Crystal & Symmetry & Case & Functional & Theoretical electronic band gap [eV] \\
\hline
TaNiGe & Pnma & (100) surface, 9.3 Å film & LDA & 0.0 \\